First-principles data

LAK predicts that YNb₆Sn₆ (P6/mmm, hexagonal) (r2SCAN-relaxed structure) has an average Fermi velocity of 5.15 ×10⁵ m/s. r2SCAN+rVV10 predicts that the reaction GeCl4(g) → GeCl3* + Cl* (dissociative adsorption; the two halves go to facing atoms of two dimer rows) at whichever two nearby dimer atoms give the lowest path (bare Ge and bare Ge) on clean Ge(001)-2×1 (2.56 nm² cell) has a d(Ge-Ge) of the new bond, product of 2.47 Å and a Cl-Ge bond length of the newly formed bond in the product of 2.22 Å. rev-vdW-DF2 predicts that the SiH₂F* → SiH₂* + F* step on ruthenium/silicon-terminated CsCl-type RuSi(110) (remark: not checked against measurements) has an energy of reaction with all species adsorbed separately of 0.89 eV. rev-vdW-DF2//r2SCAN+rVV10 predicts that the reaction C-H* + Hf(NMe2)4 → C-Hf(NMe2)3* + HNMe2 (ligand exchange on a hydrogen-ended surface) on diamond(111), with one H on each top C atom (0.88 nm² cell) (remark: not checked against measurements) has a net reaction energy including product desorption, from separated reactants to separated products of 1.35 eV and an E_rxn at the most stable site found (separated products vs. separated reactants) of 1.26 eV. r2SCAN+rVV10 gives the reaction [I]* + Hf(NMe2)4 → NMe2* + [I]Hf(NMe2)3* (Hf(NMe2)4 = tetrakis(dimethylamido)hafnium) at a full inhibitor layer of iodoethane (bound by EtI → C2H4* + I* + ½ H2; 2.5 per nm²), less one molecule per cell, on clean Ru(0001) surface (1.57 nm² surface unit cell) a Hf–I distance of the forming or breaking bond in the activated complex of 3.46 Å, a Hf–N distance of the forming or breaking bond in the activated complex of 3.29 Å and a N–Ru distance of the forming or breaking bond in the activated complex of 2.06 Å. ωB97X-D3(BJ) predicts that the exchange reaction PtF₆(g) + BH₃(g) → PtHF₅(g) + BH₂F(g) (remark: a species has a lower, rearranged form) has a Pt–H internuclear separation for the new bond in the first-listed product of 1.54 Å, a Mayer bond order of the first product's new platinum–hydrogen bond of 0.87 and a Hirshfeld charge of Pt in the first product of 0.90 e. PBE0-D3(BJ)//ωB97X-D3(BJ) gives electron-impact ion-pair formation from gas-phase Ir(N₂) giving N₂⁺ + Ir⁻ (remark: not checked against measurements) a thermochemical onset at 0 K of 15.36 eV. HSE06 on r2SCAN geometries predicts that a Zn atom (neighbours O at 1.90, 1.92, 2.00 and 2.06 Å; nearest metal Zn at 2.76 Å; 4.83 Å from the defect) at an O vacancy (charge +1; the missing O was bonded to 1 In, 1 Ga and 2 Zn; nearest metals In at 1.8 Å, Zn at 2.4 Å, Zn at 2.4 Å, Ga at 2.7 Å and Zn at 3.4 Å) in a-In–Ga–Zn–O with cation ratio In:Ga:Zn = 1:1:2 (remark: a learned potential made the glass; this form is never the stable one in HSE06) has a local s spin magnetization inside the PAW sphere of 0.002 electrons, a p spin population ρp inside the atom's PAW sphere of 0.002 electrons and a d-projected spin population within the atomic PAW sphere of 0.001 electrons. r2SCAN+rVV10 gives an antiparallel bilayer of ZrSe2 in AbC AcB stacking (sites lettered from the bottom, anions in capitals, in an applied vertical field D/ε0, positive upward, atoms held fixed) (remark: not checked against measurements) a computed energy gap in an applied field of -2 V/nm of 0.554 eV, a computed energy gap in an applied field of -1 V/nm of 0.663 eV, a computed energy gap in an applied field of -0.4 V/nm of 0.726 eV, a computed energy gap in an applied field of 0 V/nm of 0.763 eV, a computed energy gap in an applied field of 0.4 V/nm of 0.793 eV and a computed energy gap in an applied field of 1 V/nm of 0.765 eV. r2SCAN on HSE06 geometries gives a vacancy of O in HfSiO4 (I41/amd) (charge +1, spin 1/2, about Cs symmetry, nucleus: O with 1 Si at 1.61 Å and 2 Hf at 2.13 to 2.29 Å, 1.61 Å from the atom with the most spin, mean of 2 alike) (remark: this charge is never the stable one) an oxygen-17 quadrupole coupling constant (QCC) of -2.94 MHz and a spin density integrated over the atom's Voronoi cell of 0.054 electrons. HSE06-D3(BJ)//r2SCAN+rVV10 predicts that B2H6 adsorbed on a-SiO₂ (4.1 OH/nm²) (1.45 nm² surface unit cell) (remark: not checked against measurements; one patch of a glass that a learned potential made; the slab has a lower form) has an E_ads of the molecule (negative = bound) of -0.44 eV. transition-state theory on r2SCAN+rVV10 gives MoOF4 adsorbed on clean W(110) surface (1.13 nm² periodic slab, gas held at 10 Pa) (remark: the adsorbed molecule has a nearly broken bond) a log₁₀ of the equilibrium fractional surface coverage of the undissociated molecule at 250 °C, reactions excluded of 0.0. rev-vdW-DF2 gives one Al atom on free-standing pristine monolayer 1H-NbS2 (at the transition state for passing through) a perpendicular distance from the mid-plane of the sheet of 0.04 Å, a Bader charge on the Al atom of 2.13 e, a Hirshfeld spin moment of Al of 0.00 Bohr magnetons, a total spin magnetic moment of 0 Bohr magnetons, a shortest Al-S distance of 2.23 Å and a shortest Al-Nb distance of 2.72 Å. rev-vdW-DF2 gives adsorbed SiH₂N(C(CH₃)(NCH(CH₃)₂))(CH(CH₃)₂) on the silicon-terminated (111) surface of CoSi₂ a d_max(Si-H) within the adsorbate of 1.51 Å. r2SCAN on PBEsol geometries gives randomly distributed H interstitials in IrAl (Pm3̄m, cubic) (6.1 defects per 100 lattice sites) (remark: a cell changed shape, which a film might not allow; not fully relaxed) an approximate Ir share of the projected DOS at the Fermi level of 97 %, an approximate Al share of the projected DOS at the Fermi level of 2 % and an approximate H share of the projected DOS at the Fermi level of 0.0 %. r2SCAN+rVV10 predicts that La-doped wurtzite AlN with La on 16.7% of cation sites (Al₄₀La₈N₄₈ SQS (one configuration), (0001) film strained biaxially by +1%, homogeneous +P to -P or reverse switching through the layered hexagonal structure) (remark: not checked against measurements) has a switching barrier Eb of 403.5 meV per formula unit, an E_reversed − E_initial (dopants fixed in place) of 10.8 meV per formula unit and a Psp (half the switching charge along c) of 118.1 μC/cm2. HSE06 predicts that Na on Zn's site in zinc-blende ZnSe (F-43m) has a distance between Na and its nearest neighbor Se in the 0 charge state of 2.64 Å and a Na displacement from the ideal lattice site, charge state 0 of 0.16 Å. LDA gives perovskite-type SrTiO₃ incorporating 1 Al on the Ti sublattice and 1 H in the interstices per 4 formula units (most favorable arrangement found, cell and ions relaxed, space group P1, referred to pseudo-cubic axes a ≤ b ≤ c) (remark: not checked against measurements) a unit-cell dimension a of 3.809 Å, a length of lattice vector b of 3.863 Å, a lattice parameter c of 3.869 Å, a Vf.u. of 56.93 Å³, an average M–X–M angle between connected octahedra of 169.8 ° and a maximum lattice angle deviation from 90° of 0.9 °. r2SCAN+rVV10 gives the reaction N-H* + MoO2Cl2 → N-MoO2Cl* + HCl on TiN(111) with NH adsorbed at full coverage in the would-be N positions of the next layer (0.93 nm² surface unit cell) a Bader charge on the reacting H atom in the transition state of 0.37 e, a Bader charge on the reacting Mo atom in the transition state of 2.46 e and a Bader charge on the reacting Cl atom in the transition state of -0.51 e. ωB97M-V//ωB97X-D3(BJ) predicts that gaseous BMe3(PH3) (name: trimethyl(phosphine)boron) (remark: the ion is at best metastable) has a P(3p) character of the attached electron's orbital after anion fragmentation of 62 %, a H(1s) character of the attached electron's orbital after anion fragmentation of 17 %, a B(2p) character of the attached electron's orbital after anion fragmentation of 12 % and a r_rms of the excess-electron orbital (fragmented anion) of 2.2 Å. r2SCAN+rVV10 gives Si in an interstitial position (Siᵢ) in ordered In₀.₇₅Al₀.₂₅As (P4̄3m, cubic) (chemically ordered alloy) a distance between Si and its nearest neighbor As in the 0 charge state of 2.39 Å. r2SCAN+rVV10 predicts that trichloro(propyl)silane adsorbed on clean Cu(111) surface (0.88 nm² surface unit cell) has a shortest Cl–Cu distance between the molecule and the surface (Cl in the molecule, Cu in the surface) of 2.97 Å and a Q_Bader(adsorbate) of -0.06 e. r2SCAN+rVV10 gives the reaction C3H8(g) → CH(CH3)2* + H* (dissociative adsorption; CH(CH3)2 goes to the Ga adatom and H to the N rest atom) at an adatom and the nearest rest atom (bare Ga and bare N) on GaN (0001̄) surface, 2×2, Ga adatoms, otherwise adsorbate-free (surface cell area 1.05 nm²) a d(C–Ga) at the TS (bond formed) of 2.31 Å, a d(H–N) at the TS (bond formed) of 1.39 Å, a R(C-H) in the transition-state geometry, bond broken of 1.43 Å and a lower bound on the size of the imaginary frequency along the reaction coordinate at the TS of 1499 1/cm. PBEsol predicts that the Cu adatom on Al/Cu-terminated C2/m CuAl(001) (ideal cut, lowest-energy termination, cell with β = 125°) (remark: not checked against measurements) has a 300 °C effective formation energy referred to the bulk crystal at stoichiometry of 0.88 eV. PBEsol ΔSCF on r2SCAN+rVV10 geometries gives a Cl atom (in ClH2Si; bonded to Si) of reacted SiH2Cl2 (split into ClH4NSi (with NH2 from the slab, with no bond to the surface) and Cl (on Si)) on Si(100)-(2×1), with one NH2 and one H on each dimer, and every NH2 on the same side of the row (coverage 0.85 per nm²) (remark: its lab check passed, but had no case like this; other products may be lower) a Cl 2p3/2 core ionization energy (relative to the vacuum level of the surface with no adsorbate, calibrated using one experimental peak) of 203.92 eV. PBEsol predicts that planar-constrained hexagonal h-GaN with 25% of the cations replaced by Ca and 12.5% by Ta (no applied stress, one SQS realization with cell contents Ga₃₀Ca₁₂Ta₆N₄₈) (remark: not checked against measurements) has a ΔE relative to wurtzite of 193.3 meV per formula unit. harmonic transition-state theory on r2SCAN+rVV10//rev-vdW-DF2 gives SiF₂CH₃* → SiFCH₃* + F* on the Si-terminated (101̄1) surface of hexagonal MoSi₂ (remark: the same calculation in rev-vdW-DF2 missed its lab check on barriers; no saddle was found on the path) a lg(k_fwd/s⁻¹) at 200 °C of 13.0, a lg(k_fwd/s⁻¹) at 300 °C of 13.1, a lg(k_fwd/s⁻¹) at 400 °C of 13.1 and a log10(k_rev/s⁻¹) at 300 °C, per site at unit coverages of 11.4. LAK on r2SCAN geometries gives a Ga atom (neighbours O at 1.87, 1.95 and 1.97 Å; H at 1.77 Å; nearest metal Zn at 2.71 Å; 1.63 Å from the defect) with the most spin in its sphere at an O vacancy holding one H (charge 0; as H on metal; the missing O was bonded to 1 Ga and 3 Zn; nearest metals Ga at 1.6 Å, Zn at 2.0 Å, Zn at 2.1 Å, Zn at 2.8 Å and Ga at 3.2 Å) in Ga-Zn-O in the amorphous phase (Ga:Zn at. ratio 1:5) (remark: a learned potential made the glass; this form is never the stable one in HSE06) a local s spin magnetization inside the PAW sphere of 0.062 electrons, a p spin population ρp inside the atom's PAW sphere of 0.070 electrons and a d-projected spin population within the atomic PAW sphere of 0.013 electrons. scalar-relativistic ωB97M-V predicts that the Se–Hf pair (neutral atoms, isolated) (lowest-lying state found, classical elastic scattering, repulsive part of the interaction, vs. relative kinetic energy) (remark: not checked against measurements) has a transport cross section at 100 eV of 4.80 Å², a transport cross section at 300 eV of 3.05 Å², a transport cross section at 1000 eV of 1.71 Å² and a transport cross section at 3000 eV of 0.955 Å². rev-vdW-DF2 predicts that Pt adatom on a freestanding 2H-MoSe₂ monolayer (remark: not checked against measurements) has an E_form (neutral, fcc Pt reference) of 2.94 eV. RPBE//rev-vdW-DF2 gives the reaction Ti(N(CH3)2)2Cl* → Ti(N(CH3)2)Cl* + N(CH3)2* on Al-terminated γ-TiAl(110) (remark: this method puts whole depositions too far uphill; may include the slab's own magnetism) an energy of reaction with all species adsorbed separately of 0.09 eV. HSE06 (partly with r2SCAN force constants) + T-matrix and Boltzmann transport gives a vacancy on O's site in α-Al2O3 (R-3c) (charge +2, no free-carrier scattering, 1e20 defects/cm³, averaged over directions) (remark: the same calculation in r2SCAN missed its lab check on dopants that give free carriers; the defect's scattering is probably a little low; a lower structure may have been missed; this charge state may not be the stable one) a 300 K lattice thermal conductivity with phonon MFPs boundary-limited to 20 nm of 11.0 W/m-K, a 300 K lattice thermal conductivity with phonon MFPs boundary-limited to 100 nm of 17.7 W/m-K and a 300 K lattice thermal conductivity with phonon MFPs boundary-limited to 1000 nm of 26.0 W/m-K.